Simulation summary

methyl-terminated amorphous SiO2 with residual OH (2.8 Si-CH3 and 1.4 OH per nm²), a model of SiOCH, reaction O-H* + Ru(EtCp)(NC4H4) → O-Ru(NC4H4)* + EtCpH (Ru(EtCp)(NC4H4) = (ethylcyclopentadienyl)(pyrrolyl)ruthenium), slab cell with a surface area of 1.45 nm² | r²SCAN+rVV10 (remark: one patch of a glass that a learned potential made; the slab may have a lower form) | H–C separation at the saddle point for the bond that forms 1.15 Å | Ru–O separation at the saddle point for the bond that forms 2.79 Å | O–H separation at the saddle point for the bond that breaks 1.78 Å | lower bound on the imaginary frequency along the reaction coordinate at the transition state 258 1/cm